DFT results

MoFeSi (space group F-43m) by r2SCAN meta-GGA -> rms vibrational amplitude of molybdenum along a single axis at T = 0 K 0.030 Å, rms vibrational amplitude of iron along a single axis at T = 0 K 0.034 Å, rms vibrational amplitude of silicon along a single axis at T = 0 K 0.044 Å
tetragonal Mo5Si3 (space group I4/mcm) by r2SCAN meta-GGA -> rms vibrational amplitude of molybdenum along a single axis at T = 0 K 0.032 Å, rms vibrational amplitude of silicon along a single axis at T = 0 K 0.045 Å
B2 Ba4 N4 O1 (space group Cmce) by r2SCAN meta-GGA -> rms vibrational amplitude of barium along a single axis at T = 0 K 0.040 Å, rms vibrational amplitude of boron along a single axis at T = 0 K 0.061 Å, rms vibrational amplitude of oxygen along a single axis at T = 0 K 0.066 Å, rms vibrational amplitude of nitrogen along a single axis at T = 0 K 0.074 Å
Ba3Al2P4 (space group C2/c) by r2SCAN+rVV10 -> rms vibrational amplitude of barium along a single axis at T = 0 K 0.042 Å, rms vibrational amplitude of aluminum along a single axis at T = 0 K 0.052 Å, rms vibrational amplitude of phosphorus along a single axis at T = 0 K 0.053 Å
Ca2HfTiO6 (space group P21/c) by r2SCAN meta-GGA -> rms vibrational amplitude of calcium along a single axis at T = 0 K 0.049 Å, rms vibrational amplitude of hafnium along a single axis at T = 0 K 0.028 Å, rms vibrational amplitude of titanium along a single axis at T = 0 K 0.038 Å, rms vibrational amplitude of oxygen along a single axis at T = 0 K 0.056 Å
CaHPO4·2H2O (space group Cc) by r2SCAN+rVV10 -> rms vibrational amplitude of calcium along a single axis at T = 0 K 0.049 Å, rms vibrational amplitude of hydrogen along a single axis at T = 0 K 0.138 Å, rms vibrational amplitude of phosphorus along a single axis at T = 0 K 0.043 Å, rms vibrational amplitude of oxygen along a single axis at T = 0 K 0.067 Å
As1 Bi1 In2 (space group I$\bar{4}$2d) by r2SCAN+rVV10 -> rms vibrational amplitude of indium along a single axis at T = 0 K 0.045 Å, rms vibrational amplitude of bismuth along a single axis at T = 0 K 0.038 Å, rms vibrational amplitude of arsenic along a single axis at T = 0 K 0.045 Å
Nd1 Se2 (space group P2$_1$/c) by r2SCAN+rVV10 -> rms vibrational amplitude of neodymium along a single axis at T = 0 K 0.036 Å, rms vibrational amplitude of selenium along a single axis at T = 0 K 0.042 Å
B2 S4 Sr1 (space group Cccm) by r2SCAN meta-GGA -> rms vibrational amplitude of strontium along a single axis at T = 0 K 0.045 Å, rms vibrational amplitude of boron along a single axis at T = 0 K 0.059 Å, rms vibrational amplitude of sulfur along a single axis at T = 0 K 0.050 Å
Mn1 Ni1 O6 Y2 (space group P2$_1$/c) by r2SCAN+U -> rms vibrational amplitude of yttrium along a single axis at T = 0 K 0.035 Å, rms vibrational amplitude of nickel along a single axis at T = 0 K 0.037 Å, rms vibrational amplitude of manganese along a single axis at T = 0 K 0.033 Å, rms vibrational amplitude of oxygen along a single axis at T = 0 K 0.053 Å
SmCo3Ga2 (space group P6/mmm) by r2SCAN meta-GGA -> rms vibrational amplitude of samarium along a single axis at T = 0 K 0.036 Å, rms vibrational amplitude of cobalt along a single axis at T = 0 K 0.043 Å, rms vibrational amplitude of gallium along a single axis at T = 0 K 0.042 Å
ThCr2Si2-type LaIr$_2$Si$_2$ by r2SCAN meta-GGA -> rms vibrational amplitude of lanthanum along a single axis at T = 0 K 0.033 Å, rms vibrational amplitude of iridium along a single axis at T = 0 K 0.027 Å, rms vibrational amplitude of silicon along a single axis at T = 0 K 0.045 Å
alpha-Gd$_2$NCl$_3$ by r2SCAN meta-GGA -> rms vibrational amplitude of gadolinium along a single axis at T = 0 K 0.034 Å, rms vibrational amplitude of nitrogen along a single axis at T = 0 K 0.055 Å, rms vibrational amplitude of chlorine along a single axis at T = 0 K 0.061 Å
Mn1 S3 Y1 (space group Pnma) by r2SCAN meta-GGA -> rms vibrational amplitude of yttrium along a single axis at T = 0 K 0.042 Å, rms vibrational amplitude of manganese along a single axis at T = 0 K 0.047 Å, rms vibrational amplitude of sulfur along a single axis at T = 0 K 0.052 Å
Al2 Ba3 F12 (space group Pnnm) by r2SCAN meta-GGA -> rms vibrational amplitude of barium along a single axis at T = 0 K 0.038 Å, rms vibrational amplitude of aluminum along a single axis at T = 0 K 0.045 Å, rms vibrational amplitude of fluorine along a single axis at T = 0 K 0.064 Å
Ba1 Cu3 O4 (space group Cmmm) by r2SCAN meta-GGA -> rms vibrational amplitude of barium along a single axis at T = 0 K 0.038 Å, rms vibrational amplitude of copper along a single axis at T = 0 K 0.042 Å, rms vibrational amplitude of oxygen along a single axis at T = 0 K 0.063 Å